DFT results

| Compound | Symmetry | Case | Functional | Remark | Result |
|---|---|---|---|---|---|
| Mg3TiRh4 | P4/mmm, No. 123 | neutral V_Mg defect (site 1 of 3), 32-atom supercell, referenced to the pure elements | TM | doubtful: it includes the strain energy of another functional's geometry | formation enthalpy 3.72 eV |
| Zr2CoSi2 | C2/m | - | HSE06 | - | calculated E_g 0.00 eV |
| TaPt6Al | P4/mmm, No. 123 | neutral V_Al defect, 32-atom supercell, referenced to the pure elements | rVV10 | - | formation enthalpy 2.39 eV |
| Ta7Mo | - | (100)-oriented film, t_film ≈ 9 Å, surface ∥ parent {110}_cubic, outermost Mo → Cr | SG4 | - | calculated E_g 0.00 eV |
| Zr4Ir4Fe3Co | P2/m, No. 10 | - | MACE-MPA-0 (machine-learned potential) | - | cell volume per atom 15.8 Å3/atom |
| Rb2HgO2 | I4/mmm, No. 139 | Cd_Hg defect, 1-in-9 replacement | HSE12 | - | calculated largest eigenvalue gap in the neighborhood of the Fermi level 3.994 eV; calculated HOMO-LUMO gap 3.994 eV |
| CaIr2Zn4 | I4/mmm, No. 139 | (101) surface plane, 4.1 Å thick film | r2SCAN+SOC | - | WF 4.57 eV |
| Nb2Co2GaBi | I-42d, No. 122 | neutral V_Ga defect, 24-atom supercell, referenced to the pure elements | HSE06 | doubtful: it includes the strain energy of another functional's geometry | formation enthalpy 5.64 eV |
| Hf6InPb | P-6m2 | - | WC | - | N(E) within ~0.4 eV of E_F 0.818 states/eV per atom |
| Sc3Cu | Immm, No. 71 | - | HSE06 | - | N(E) within ~0.2 eV of E_F 0.707 states/eV per atom; Fermi-surface average of v_F 3.469 10⁵ m/s |
| Fe5Ga3 | Cmmm, No. 65 | neutral H_i defect, 32-atom simulation cell, Fe-rich chemical potentials | PET-OMat-S (machine-learned potential) | - | formation enthalpy 0.27 eV |
| WVS3Se | P3m1, No. 156 | neutral Se_i defect, 36-atom simulation cell | GAM | - | N(E) within ~0.4 eV of E_F 0.298 states/eV per atom; DOS spin polarization near E_F -29.25 %; cell spin magnetic moment 5.117 μB; largest atomic spin magnetic moment 0.873 μB |
| CsRh2As2 | I4/mmm, No. 139 | (101) surface plane, 3.8 Å thick film | r²SCAN | doubtful | N(E) within ~0.2 eV of E_F 0.959 states/eV per atom |
| ZrV3C4 | R-3m, No. 166 | (11-20) surface plane, 7.5 Å thick film | vdW-DF3-opt1 | doubtful: it includes the strain energy of another functional's geometry | surface formation energy 3.16 J/m^2 |
| CrRh2Te4 | C2/m, No. 12 | (001) surface plane, 5.9 Å thick film | r²SCAN | - | magnetic moment per atom 0.38 μB per atom |
| ScRhAu2 | I-4m2, No. 119 | - | HSE06 | - | N(E) within ~0.2 eV of E_F 0.326 states/eV per atom; Fermi-surface average of v_F 6.274 10⁵ m/s |